Calculated properties

Task: estimate the transition-state theory with Eckart tunneling on r2SCAN-D4//ωB97X-D3(BJ) result for the gas-phase ligand exchange BBr3 + SiH(CH3)3 → BHBr2 + SiBr(CH3)3 (remark: not checked against measurements).
Answer: log10(k∞/cm³ molecule⁻¹ s⁻¹) at 100 °C -20.7, log10(k∞/cm³ molecule⁻¹ s⁻¹) at 200 °C -19.4, log10(k∞/cm³ molecule⁻¹ s⁻¹) at 300 °C -18.6 and log10(k∞/cm³ molecule⁻¹ s⁻¹) at 400 °C -18.0

Task: estimate the transition-state theory with Eckart tunneling on ωB97M-V//ωB97X-D3(BJ) result for the gas-phase ligand exchange Ru(CH3)Cp(CO)2 + GeH4 → RuHCp(CO)2 + GeH3CH3 (remark: not checked against measurements; part of the path wasn't followed, so the barrier may be higher; a far lower saddle may exist).
Answer: log10(k∞/cm³ molecule⁻¹ s⁻¹) at 100 °C -41.3, log10(k∞/cm³ molecule⁻¹ s⁻¹) at 200 °C -35.5, log10(k∞/cm³ molecule⁻¹ s⁻¹) at 300 °C -31.7 and log10(k∞/cm³ molecule⁻¹ s⁻¹) at 400 °C -28.9

Q: What does transition-state theory with Eckart tunneling on PBE0-D3(BJ)//ωB97X-D3(BJ) give for the protonolysis reaction RuCl4(g) + H2O2(g) → Ru(OOH)Cl3(g) + HCl(g) (remark: the same calculation in ωB97M-V missed its lab check on rates; a ground state's spin is unsure; spin-contaminated; part of the path wasn't followed, so the barrier may be higher)?
A: The log10(k∞/cm³ molecule⁻¹ s⁻¹) at 100 °C is -16.6, the log10(k∞/cm³ molecule⁻¹ s⁻¹) at 200 °C is -16.1, the log10(k∞/cm³ molecule⁻¹ s⁻¹) at 300 °C is -15.7 and the log10(k∞/cm³ molecule⁻¹ s⁻¹) at 400 °C is -15.3.

Task: estimate the transition-state theory with Eckart tunneling on PBE0-D3(BJ)//ωB97X-D3(BJ) result for the gas-phase protolysis Ti(OH)2I2 + H2O → Ti(OH)3I + HI (remark: the same calculation in ωB97M-V missed its lab check on rates).
Answer: log10(k∞/cm³ molecule⁻¹ s⁻¹) at 100 °C -15.8, log10(k∞/cm³ molecule⁻¹ s⁻¹) at 200 °C -15.3, log10(k∞/cm³ molecule⁻¹ s⁻¹) at 300 °C -15.0 and log10(k∞/cm³ molecule⁻¹ s⁻¹) at 400 °C -14.7

Task: estimate the transition-state theory with Eckart tunneling on r2SCAN-D4//ωB97X-D3(BJ) result for the gas-phase addition Mo((CH3)3CN)2(N(CH3)2)2 + N2H4 → Mo((CH3)3CNH)((CH3)3CN)(N(CH3)2)2(NH2NH) (remark: not checked against measurements; may be far slower at low pressure).
Answer: log10(k∞/cm³ molecule⁻¹ s⁻¹) at 100 °C -26.9, log10(k∞/cm³ molecule⁻¹ s⁻¹) at 200 °C -24.7, log10(k∞/cm³ molecule⁻¹ s⁻¹) at 300 °C -23.1 and log10(k∞/cm³ molecule⁻¹ s⁻¹) at 400 °C -21.9

Task: estimate the transition-state theory with Eckart tunneling on PBE0-D3(BJ)//ωB97X-D3(BJ) result for the gas-phase protolysis HfCl4 + CH3CH(CH3)OH → Hf(CH3CH(CH3)O)Cl3 + HCl (remark: the same calculation in ωB97M-V missed its lab check on rates).
Answer: log10(k∞/cm³ molecule⁻¹ s⁻¹) at 100 °C -13.6, log10(k∞/cm³ molecule⁻¹ s⁻¹) at 200 °C -13.8, log10(k∞/cm³ molecule⁻¹ s⁻¹) at 300 °C -14.0 and log10(k∞/cm³ molecule⁻¹ s⁻¹) at 400 °C -14.0

Task: estimate the transition-state theory with Eckart tunneling on ωB97M-V//ωB97X-D3(BJ) result for the silylation channel of the gas-phase InF3 + SiHCl3 reaction leading to In(SiCl3)F2 + HF (remark: not checked against measurements).
Answer: log10(k∞/cm³ molecule⁻¹ s⁻¹) at 100 °C -26.5, log10(k∞/cm³ molecule⁻¹ s⁻¹) at 200 °C -23.9, log10(k∞/cm³ molecule⁻¹ s⁻¹) at 300 °C -22.2 and log10(k∞/cm³ molecule⁻¹ s⁻¹) at 400 °C -21.0

Q: What does transition-state theory with Eckart tunneling on PBE0-D3(BJ)//ωB97X-D3(BJ) give for the gas-phase oxidative-addition pathway from PtCl2(CO) + HBr to PtHBrCl2(CO) (remark: the same calculation in ωB97M-V missed its lab check on rates; overstated, as the saddle lies below the reactants; may be far slower at low pressure)?
A: The log10(k∞/cm³ molecule⁻¹ s⁻¹) at 100 °C is -11.9, the log10(k∞/cm³ molecule⁻¹ s⁻¹) at 200 °C is -12.2, the log10(k∞/cm³ molecule⁻¹ s⁻¹) at 300 °C is -12.3 and the log10(k∞/cm³ molecule⁻¹ s⁻¹) at 400 °C is -12.4.

Task: estimate the transition-state theory with Eckart tunneling on CCSD(T)//ωB97X-D3(BJ) result for the protonolysis reaction GeCl(OH)3(g) + H2O(g) → Ge(OH)4(g) + HCl(g) (remark: the same calculation in ωB97M-V missed its lab check on rates; its basis overbinds saddles with such heavy atoms, so the barrier is probably too low).
Answer: log10(k∞/cm³ molecule⁻¹ s⁻¹) at 100 °C -22.2, log10(k∞/cm³ molecule⁻¹ s⁻¹) at 200 °C -20.6, log10(k∞/cm³ molecule⁻¹ s⁻¹) at 300 °C -19.6 and log10(k∞/cm³ molecule⁻¹ s⁻¹) at 400 °C -18.8

Task: estimate the transition-state theory with Eckart tunneling on r2SCAN-D4//ωB97X-D3(BJ) (ωB97X-V for some structures) result for the gas-phase ligand exchange Ru(acac)2(CO)2 + AlH3 → RuH(acac)(CO)2 + AlH2(acac) (acac: acetylacetonate) (remark: not checked against measurements; one step's saddle wasn't found in DFT; overstated, as the saddle lies below the reactants).
Answer: log10(k∞/cm³ molecule⁻¹ s⁻¹) at 100 °C -9.4, log10(k∞/cm³ molecule⁻¹ s⁻¹) at 200 °C -9.7, log10(k∞/cm³ molecule⁻¹ s⁻¹) at 300 °C -10.1 and log10(k∞/cm³ molecule⁻¹ s⁻¹) at 400 °C -10.6

Task: estimate the transition-state theory with Eckart tunneling on CCSD(T)//ωB97X-D3(BJ) result for the protonolysis reaction B(CH3)3(g) + HBr(g) → BBr(CH3)2(g) + CH4(g) (remark: the same calculation in ωB97M-V missed its lab check on rates; its basis overbinds saddles with such heavy atoms, so the barrier is probably too low).
Answer: log10(k∞/cm³ molecule⁻¹ s⁻¹) at 100 °C -23.8, log10(k∞/cm³ molecule⁻¹ s⁻¹) at 200 °C -21.6, log10(k∞/cm³ molecule⁻¹ s⁻¹) at 300 °C -20.1 and log10(k∞/cm³ molecule⁻¹ s⁻¹) at 400 °C -19.0

Q: What does transition-state theory with Eckart tunneling on PBE0-D3(BJ)//ωB97X-D3(BJ) (ωB97X-V for some structures) give for the homogeneous gas reaction in which MoO(CH3)2Cl2 and Al(CH3)3 swap ligands to yield MoO(CH3)3Cl and Al(CH3)2Cl (remark: not checked against measurements; overstated, as the saddle lies below the reactants)?
A: The log10(k∞/cm³ molecule⁻¹ s⁻¹) at 100 °C is -12.8, the log10(k∞/cm³ molecule⁻¹ s⁻¹) at 200 °C is -13.4, the log10(k∞/cm³ molecule⁻¹ s⁻¹) at 300 °C is -13.8 and the log10(k∞/cm³ molecule⁻¹ s⁻¹) at 400 °C is -14.1.